DFT results

monoclinic Ge2Sb2SeS4 [Cm] was studied in PBE (remark: doubtful: it includes the strain energy of another functional's geometry), where its excess enthalpy over a mechanical mixture of Cm Ge2Sb2Se5 and Cm Ge2Sb2S5 equals 7.871 meV per atom.